Computed values

We ran DFT-PBEsol on Ag2Ga2SSe3 in C2 and found that its cell volume per atom is 23.3 Å³ per atom.